Simulation summary

According to r2SCAN with the coupling to phonons, tetragonal Ti2GeH (I4/mcm) has a Sommerfeld constant from r2SCAN with any spin-orbit coupling correction included of 5.37 mJ/(mol K²).
At the r2SCAN level, the (211) facet of cubic CuAgZn2 intermetallic (Fm-3m) shows a work function Φ of 4.45 eV.
At the r2SCAN+rVV10 level, the (101) facet of tetragonal Li4CdIn3 intermetallic (P-4m2) shows a γ_surf of 0.81 J m-2.
At the r2SCAN level, monoclinic InSn4Bi intermetallic (C2/m) shows a theoretical density of 7.79 g/cc, an energy above the lowest-energy combination of other phases of 219 meV/atom, an atomization energy per atom of 2.76 eV/atom and a DOS at EF of 0.48 per eV per atom.
At the Meep, on r2SCAN with the gap of HSE06 level, triclinic lithium copper nickel oxide Li5Cu2Ni3O10 (P-1) (gap: HSE06, wavelength: 248, period: 100, width: 30, height: 150) shows a polarization extinction ratio (PER) of the wire grid at 248 nm of 32.4 dB and a wire-grid polarizer transmittance at 248 nm of 44 %.
At the r2SCAN+U level, murdochite-type Ni6MnO8 shows a pressure coefficient of the highest zone-center phonon frequency of 1.54 cm⁻¹ per GPa, a mode Grüneisen parameter γi for the highest zone-centre optical mode of 0.48, a pressure coefficient of the highest-frequency Raman mode of 1.54 cm⁻¹ per GPa, a smallest zone-centre mode Grüneisen parameter γi (ω > 50 cm⁻¹) of 0.47, a B (hydrostatic compression) of 185 GPa and a highest zone-centre vibrational wavenumber excluding the longitudinal-optical (LO) shift of 598 cm-1.
According to r2SCAN+rVV10, hexagonal sodium rhodium oxide NaRhO2 (P63/mmc) has a shear modulus μ of 65 GPa and a tensile modulus of 169 GPa.
At the r2SCAN level, tetragonal AgCu2PS4 (001) (I-42m) (remark: may be polar) shows a γ_surf of 0.84 J m-2.
According to r2SCAN+rVV10, monoclinic Sb4O5I2 (P21/c) (remark: with a line 86% as strong at 200 cm⁻¹) has a position of the strongest Raman peak between 120 and 400 cm⁻¹ of 260 cm-1.
According to r2SCAN, Ho3ScO6 (R-3) has a bulk modulus B0 of 164 GPa.
At the an independent-particle absorption spectrum (r2SCAN+U) level, popovite (Cu5O2(AsO4)2) shows a theoretical maximum solar cell efficiency for a film 100 nm thick of 14.2 %.
At the r2SCAN level, cubic Sc12Ni6Bi intermetallic (Im-3) shows an avg. imaginary dielectric constant from band-to-band transitions (800–2500 nm) of 35.8, a mean absorption cross section per unit volume of a small sphere in water at wavelengths from 700 to 1350 nm of 5.6 μm² per μm³ and a mean absorption cross section per unit volume of a small sphere in water at wavelengths from 400 to 700 nm of 15.8 μm² per μm³.
According to r2SCAN, the (103) facet of tetragonal Ni3PtAl4 intermetallic (P4/mmm) (spin polarisation off) has a work function Φ of 4.64 eV.
At the Boltzmann equation in r2SCAN+U level, monoclinic silver copper iron oxide Ag2CuFeO4 (P2/m) (remark: without scattering by spins) shows a ratio of κph along the most conductive direction to that along the least conductive (300 K, Boltzmann equation, r²SCAN+U) of 1.83, a κ_lat along the lowest-conductivity axis (T = 300 K, BTE, r²SCAN+U) of 17.05 W m-1 K-1 and an average lattice thermal conductivity at 300 K (r2SCAN+U) of 21.88 W m-1 K-1.
As measured, CdSe (F-43m) has a density of 5.66 g/cm³ (zinc blende). As measured, CdSe (P63mc) has a cohesive energy of 484 kJ/mol (heats of formation). At the r2SCAN+rVV10 level, zinc-blende CdSe (F-43m) shows a theoretical density of 5.60 g/cc and an atomization energy per atom of 2.74 eV/atom.
In the lab, TmFeO3 (Pnma) shows a density of 8.15 g/cm³ (orthorhombic perovskite). At the r2SCAN level, orthoferrite TmFeO3 shows a theoretical density of 8.33 g/cc and an energy above the lowest-energy combination of other phases of -17 meV/atom.
At the r2SCAN level, monoclinic bismuth titanium oxide Bi2Ti4O11 (C2/m) shows a heat of formation of -2.75 eV/atom.
In experiments on CaO (Fm-3m), the thermal conductivity is 13.9 W/(m K) (ceramic, pore-free) and the thermal conductivity is 14 W/(m K) (ceramic, pore-free). At the r2SCAN+U level, B1 CaO shows a r2SCAN+U phonon thermal conductivity in the a direction at 300 K from Boltzmann transport theory of 28.22 W m-1 K-1, a lattice thermal conductivity along the b axis at 300 K (BTE, r2SCAN+U) of 28.22 W m-1 K-1, a κph ∥ c (300 K, BTE, r2SCAN with Hubbard U) of 28.22 W m-1 K-1, a maximum directional κL at 300 K from the r2SCAN+U phonon Boltzmann transport equation of 28.22 W m-1 K-1, a thermal-conductivity-weighted median phonon mean free path Λ50 at 300 K (Boltzmann transport, r2SCAN with Hubbard U) of 33.4 nm and an average lattice thermal conductivity of the isotopically pure crystal at 300 K (BTE, r2SCAN+U) of 29.43 W m-1 K-1.
At the Boltzmann equation in r2SCAN+rVV10 level, monoclinic SnSi2Te6 (C2/c) shows a coherence fraction κC/(κP + κC) at 300 K from r2SCAN BTE calculations of 11.84 %, a ratio of largest to smallest principal lattice thermal conductivity at 300 K from the phonon Boltzmann equation at the r²SCAN level of 1.33, a worst-direction phonon thermal conductivity kph at 300 K (Boltzmann transport, r2SCAN) of 0.65 W m-1 K-1, a mean phonon Γ/ω at 300 K (r2SCAN BTE) of 2.04 % and an average lattice thermal conductivity at 300 K from the Boltzmann transport equation with r2SCAN of 0.77 W m-1 K-1.
According to r2SCAN+rVV10, trigonal AlSiO3 (0001) (P-31m) has a γ_surf of 2.09 J m-2.
At the r2SCAN+rVV10 level, orthorhombic MgPtGa4 intermetallic (Cmcm) shows a heat of formation of -0.37 eV/atom.
According to r2SCAN, tetragonal silver cadmium aluminum telluride AgCd2AlTe4 (I-42m) has an electronic contribution to the dielectric constant from r2SCAN of 7.53.
At the PBEsol level, tetragonal zirconium tantalum nitride ZrTaN (P4/nmm) shows a theoretical density of 11.18 g/cc, an energy above the lowest-energy combination of other phases of 32 meV/atom and a DOS at EF of 0.50 per eV per atom.
According to r2SCAN, rhombohedral Lu2SiI2 (R-3m) has a heat of formation of -1.23 eV/atom.